First-principles data

1. ordered Ge0.5Si0.5O2(001) surface (P21/c), 7.1 Å film: PET-OMAD-S (machine-learned potential) specific surface energy 1.8 J m⁻²
2. ZnSiN2 (R3m), Ga substitutional on Si (GaSi), 1 in 7: DFT (PBEsol) unit cell dimension a 3.062 angstrom, cell parameter along the c axis 15.55 angstrom, mean shortest interatomic distance from the doping site 1.843 angstrom, volume change per atom 0.964 %